Within HSE06, BaIn2Te4 (barium indium telluride) in I422 is found to have a computed smallest direct band-gap energy E_g,dir of 1.92 eV. H2 O2 Sn1 in C2/c was studied in HSE06, where its computed smallest direct band-gap energy E_g,dir equals 2.38 eV. As1 Se5 Tc1 W2 in Cm was studied in HSE06, where its computed smallest direct band-gap energy E_g,dir equals 1.65 eV. Within r2SCAN, RbKTa2O6 (rubidium potassium tantalum oxide) in Cm is found to have a computed smallest direct band-gap energy E_g,dir of 2.99 eV. Ge3 S7 Se5 Zn6 in P1 was studied in HSE06, where its computed smallest direct band-gap energy E_g,dir equals 2.49 eV. GaTeBr in Pnnm was studied in HSE06, where its computed smallest direct band-gap energy E_g,dir equals 2.92 eV. Zr2TiGeO8 in Cmmm was studied in r2SCAN, where its computed smallest direct band-gap energy E_g,dir equals 2.10 eV. Within r2SCAN, Li2SO4·H2O in P1 is found to have a computed smallest direct band-gap energy E_g,dir of 6.40 eV. Br2 N3 Rb3 in C2/m was studied in r2SCAN, where its computed smallest direct band-gap energy E_g,dir equals 4.70 eV. Within HSE06, KNa2Au3P2 (potassium sodium gold phosphide) in R-3m is found to have a computed smallest direct band-gap energy E_g,dir of 1.08 eV. ordered LiBr0.75Cl0.25 in R-3m was studied in HSE06, where its computed smallest direct band-gap energy E_g,dir equals 6.35 eV. KZnSb (potassium zinc antimonide) in P6_3/mmc was studied in HSE06, where its computed smallest direct band-gap energy E_g,dir equals 1.33 eV.